Simulation summary

Formula, Symmetry, System, Theory, Remark, Isotropic hf interaction constant a of ⁶⁹Ga [MHz], ⁶⁹Ga anisotropic hyperfine parameter b (A∥ = a + 2b) [MHz]
zinc-blende gallium monoarsenide, #216, "Zn–Ga defect pair (Zn(Ga)–Ga(As)), charge 0, spin 1/2, about Cs symmetry, nucleus: Ga with 4 As at 2.45 to 2.46 Å, 6.16 Å from the atom with the most spin, mean of 2 alike", PBEsol on HSE06 geometries, probably depends on the cell's size; the isotropic part lacks core polarization, 14.4, 5.12